With r2SCAN on HSE06 geometries, we obtain for Cl on O's site next to Si on Al's site in α-Al2O3 [R-3c] (charge -1, spin 1/2, about C1 symmetry, nucleus: O with 3 Al at 1.82 to 1.88 Å and 1 Si at 2.03 Å, 2.03 Å from the atom with the most spin) an eQV_zz/h at the ¹⁷O nucleus of -1.94 MHz and a Voronoi spin population of the atom of 0.058 electrons.
With DFT (r2SCAN), we obtain for tetragonal RuO2 [P42/mnm, tetragonal] (rutile-type structure, in tension along [100], other stresses relaxed) (remark: run without spin, though a magnetic state lies lower at the highest stress; past the first instability in r2SCAN) a relative change in volume ΔV/V0 under 17.5% tensile strain of 1.5 %, a relative change in volume ΔV/V0 under 20% tensile strain of 2.1 %, a relative change in volume ΔV/V0 under 22.5% tensile strain of 2.7 %, a relative change in volume ΔV/V0 under 25% tensile strain of 3.4 %, a relative change in volume ΔV/V0 under 27.5% tensile strain of 4.4 % and a relative change in volume ΔV/V0 under 30% tensile strain of 5.4 %.
With LDA on PBEsol geometries, we obtain for randomly distributed substitutional Ru on Mo sites in cubic Mo [Im-3m, cubic] (12.0 per 100 lattice sites) a N(EF) of 0.84 states/(eV atom).
With G0W0@ωB97X-D3(BJ)//ωB97X-D3(BJ), we obtain for gaseous Ga(vinyl)2 (name: divinylgallium) (remark: not checked against measurements) an ionization energy of occupied level 7, counted from the highest, degenerate levels grouped of 12.8 eV, an ionization energy of occupied level 8, counted from the highest, degenerate levels grouped of 13.8 eV, an ionization energy of occupied level 9, counted from the highest, degenerate levels grouped of 14.5 eV, an ionization energy of occupied level 10, counted from the highest, degenerate levels grouped of 15.7 eV, an ionization energy of occupied level 11, counted from the highest, degenerate levels grouped of 18.6 eV and an ionization energy of occupied level 12, counted from the highest, degenerate levels grouped of 18.9 eV.
Calculations on orthorhombic Mo2C [Pbcn, orthorhombic] (ζ-Fe2N-type structure, axes a < c < b, in tension along [001], other stresses relaxed) with RPBE (remark: the same calculation in r2SCAN missed its lab check; in r2SCAN an instability sets in before the peak) yield an ideal tensile strength σ_ideal at the first Cauchy stress maximum of 34.9 GPa.
Calculations on Ruddlesden-Popper Sr4Ti3O10 with 4 Ba for Sr in 2 formula units (lowest arrangement found, stress-free, space group Fmm2, the ideal Ruddlesden-Popper cell's axes a ≤ b) with DFT (PBEsol) (remark: not checked against measurements; functionals disagree on whether it's polar; includes local shifts around the defects) yield an average a-axis polar displacement of titanium atoms of 0.048 Å, a mean polar off-centring of titanium along the b axis of 0.048 Å and a mean Ti polar displacement ⟨uc⟩ of 0.000 Å.
Calculations on an O atom (bonded to 1 In, 1 Ga and 1 Zn; 3.88 Å from the defect) at interstitial H (charge +1; as a hydroxyl; nearest metals Ga at 2.4 Å, Ga at 2.6 Å, Ga at 2.8 Å, In at 3.1 Å and Zn at 3.1 Å) in amorphous multicomponent oxide with In, Ga and Zn cations in a mole ratio of 2:1:1 with HSE06 on r2SCAN geometries (remark: such values missed their lab check; a learned potential made the glass) yield a ¹⁷O quadrupolar coupling constant C_Q of 5.22 MHz.
With DFT (PBEsol), we obtain for La-doped monoclinic HfO2 (P21/c) with 12.5% of the cation sites substituted and charge-compensating vacancies on 3.12% of the O sites, the dopants filling adjacent cation planes one after another, normal to the a axis of the polar phase (stress-free, Hf28La4O62 cell) (remark: not checked against measurements) an average high-frequency dielectric constant ε∞ of 4.91.
Calculations on a C atom occupying an O lattice site adjacent to a Na interstitial in alpha-quartz SiO2 (in its lowest form at each charge) with HSEsol (remark: not checked against measurements) yield a relaxation volume in charge state 0 of 25.2 Å³.
With r2SCAN molecular dynamics, we obtain for the recoil ejection of Ni from the surface of bare NiSi(010), in the setting Pnma, whose b is the shortest axis (kick along the outward normal to the Ni atom, which has 3 Ni-Ni and 4 Ni-Si bonds to the surface and lies 0.03 Å below the highest atom, 1.13 nm² cell at 0 K, one trajectory after a recoil of 7.637 eV) a kinetic energy of the nickel atom's motion normal to the surface at 109.9 fs into the trajectory of 0.93 eV, a kinetic energy of the nickel atom's motion normal to the surface at 141.7 fs into the trajectory of 0.54 eV and a kinetic energy of the nickel atom's motion normal to the surface at 185.42 fs into the trajectory of 0.25 eV.
With RPBE//r2SCAN+rVV10, we obtain for the reaction SbCl3(g) → SbCl2* + Cl* (dissociative adsorption; SbCl2 goes to the Si rest atom and Cl to the Si adatom) at an adatom and the nearest rest atom (bare Si and bare Si) on clean Si(111)-(2×2) with adatoms (1.54 nm² cell) (remark: not checked against measurements; other bonds change too) a reaction energy ΔE, separated reactants → product of -1.09 eV.
Calculations on a Ge atom occupying a Hf lattice site in zircon-type HfSiO4 (net spin 0 μB at charge 0 and 1 μB at charge -1) with HISS (remark: one charge is never the lowest (negative U)) yield a mass-weighted structural difference ΔQ = (Σ mi ΔR_i²)^½ between charge states 0 and -1 of 3.54 amu^½ Å and a maximum ionic displacement between the 0 and -1 charge states of 0.28 Å.